Simulation summary

tetragonal tin silicide SnSi3 (space group P-4m2), pressure: 0.5 GPa / r2SCAN / length of lattice vector a: 4.025 angstrom / length of lattice vector c: 5.739 angstrom / crystallographic density Dx: 3.625 g cm⁻³ / mean nearest-neighbour distance: 2.433 angstrom / minimum first-shell distance around Sn: 2.557 angstrom / longest Sn bond length in the first coordination shell: 2.557 angstrom
trigonal strontium ruthenium oxide SrRu2O6 (space group P-31m), -0.8% equibiaxial strain in (10-10) / r2SCAN+rVV10 / elastic strain energy: 0.634 meV atom⁻¹ / mean in-plane stress (negative in compression): -0.984 GPa
tetragonal AuPd2In intermetallic (space group I4/mmm) / LDA (VWN) (remark: doubtful) / avg. Fermi velocity vF: 9.610 10⁵ m/s
triclinic potassium zinc fluoride K3ZnF6 (space group P-1) / HSE06 / G_Hill: 12.45 GPa / Young's modulus E in the Hill approximation: 33.35 GPa / Poisson's ratio νH in the Hill approximation: 0.340 / polycrystalline longitudinal sound velocity: 4.180 km/s / aggregate shear-wave velocity VS: 2.059 km/s / Debye characteristic temperature from elastic data: 268.9 K
monoclinic PbZn3Hg2S5Se (space group Cm) / r2SCAN-L / me*: 0.20 m_e
monoclinic zirconium titanium telluride Zr2TiTe6 (space group C2/m) / r2SCAN+rVV10 / density of states within about 0.2 eV of the Fermi energy: 0.288 states/eV per atom
cubic IrSn2 intermetallic (space group Fm-3m) / rSCAN / density of states within about 0.2 eV of the Fermi energy: 0.403 states/eV per atom / avg. Fermi velocity vF: 8.116 10⁵ m/s
Cu3Al5 (space group P-6m2) / WC / density of states within about 0.2 eV of the Fermi energy: 0.269 states/eV per atom
rhombohedral scandium indium sulfide ScIn3S6 (space group R3) / SevenNet-l3i5 (machine-learned potential) / G_Hill: 21.09 GPa / Young's modulus E in the Hill approximation: 57.65 GPa / elastic stiffness c11: 110.6 GPa / elastic stiffness c12: 63.52 GPa / elastic stiffness c13: 49.65 GPa / elastic stiffness c33: 103.2 GPa
CsKPdC2 (space group P3m1) / rev-vdW-DF2 / lowest zone-center optical phonon frequency (negative if imaginary): 36.97 cm^-1
rhombohedral strontium calcium lead sulfide Sr3Ca3PbS8 (space group R-3m) / r2SCAN+rVV10 (remark: doubtful) / harmonic mean of the directional hole effective masses: 0.526 m_e
Al4GaP3Se3 (space group Pmm2) / PBEsol / atomic volume: 22.2 Å3/atom
cubic tungsten zinc sulfide W2ZnS4 (space group Fd-3m) / PBEsol / bulk modulus B: 131 GPa
rhombohedral cadmium mercury sulfide CdHgS2 (space group R3m) / Stillinger-Weber (force field) (remark: without LO-TO splitting) / maximum zone-center phonon frequency (no LO-TO splitting): 375 cm^-1
orthorhombic tantalum titanium silicide TaTiSi (space group Fmmm) / r2SCAN+SOC / density of states within about 0.2 eV of the Fermi energy: 0.622 states/eV per atom
rock-salt InP (space group Fm-3m), -1% biaxial strain in the (110) plane / r2SCAN / crystallographic density Dx: 5.907 g cm⁻³ / mean nearest-neighbour distance: 2.720 angstrom / minimum first-shell distance around P: 2.720 angstrom / longest P bond length in the first coordination shell: 2.745 angstrom / strain perpendicular to the (110) plane: 0.783 % [measured: unstrained InP (F-43m): density 4.79 g/cm³ (theoretical density)]
tetragonal B5N2P2As (space group I-4m2), ε_[001] = -2%, uniaxial / r2SCAN / elastic strain energy: 5.067 meV atom⁻¹ / stress along the uniaxial loading direction (positive for tension): -8.143 GPa
trigonal K4Se3S (space group P3m1) / HSE06 / theoretical energy gap: 2.10 eV
orthorhombic W2IrNi intermetallic (space group Pmm2), ε_[100] = -1.5%, uniaxial / HSE12s / density of states within about 0.2 eV of the Fermi energy: 0.484 states/eV per atom / avg. Fermi velocity vF: 5.538 10⁵ m/s / elastic strain energy: 5.127 meV atom⁻¹ / stress along the uniaxial loading direction (positive for tension): -8.295 GPa
monoclinic Zn4Te3Se (space group Cm) / Stillinger-Weber (force field) / aggregate shear-wave velocity VS: 1.549 km/s / Debye characteristic temperature from elastic data: 159.3 K
rhombohedral barium lanthanum tin oxide BaLa2SnO6 (space group R3) / MACE-MPA-0 (machine-learned potential) / G_Hill: 34.39 GPa / Young's modulus E in the Hill approximation: 92.16 GPa / elastic stiffness c11: 178.9 GPa / elastic stiffness c12: 97.66 GPa / elastic stiffness c13: 61.14 GPa / elastic stiffness c33: 109.6 GPa
trigonal TiW3S5Te3 (space group P3m1) / SCAN / theoretical energy gap: 0.00 eV
MoP2 (space group C2/m), -1.5% biaxial strain in the (001) plane / r2SCAN / atomic volume: 14.3 Å3/atom
cubic Cs2OsZnC6N6 (space group Fm-3m) / r2SCAN (remark: doubtful) / me*: 1.67 m_e
monoclinic Ga4Al4P3As5 (space group Cm), at the lattice parameters of In4Al4P3As5 / PBEsol (remark: without LO-TO splitting) / maximum zone-center phonon frequency (no LO-TO splitting): 379 cm^-1
orthorhombic cobalt indium boride Co3In2B2 (space group Cmmm) / PET-OMat-S (machine-learned potential) (remark: without LO-TO splitting) / maximum zone-center phonon frequency (no LO-TO splitting): 828 cm^-1
trigonal VSTe (space group P3m1) / rVV10+SOC / density of states within about 0.2 eV of the Fermi energy: 0.832 states/eV per atom / maximum atom-resolved spin moment: 1.200 Bohr magnetons / magnitude of the largest atomic orbital magnetic moment: 0.021 Bohr magnetons
monoclinic RbSnInBr4Cl2 (space group C2), -0.8% equibiaxial strain in (001) / PET-OMat-S (machine-learned potential) / atomic volume: 38.8 Å3/atom
tetragonal KRbH2F4 (space group I422), pressure: 4 GPa / r2SCAN / theoretical energy gap: 8.24 eV
CdPtH6 (space group R-3), on the lattice of PdPtH6 / HSE06 / theoretical energy gap: 1.85 eV
rhombohedral BaPdCdGa intermetallic (space group R3m), ε_[0001] = +2%, uniaxial / optB86b-vdW / atomic volume: 26.2 Å3/atom
tetragonal potassium cadmium tin sulfide K2CdSnS4 (space group I-4) / PET-OMat-S+D3(BJ) (machine-learned potential) / lowest zone-center optical phonon frequency (negative if imaginary): 54.91 cm^-1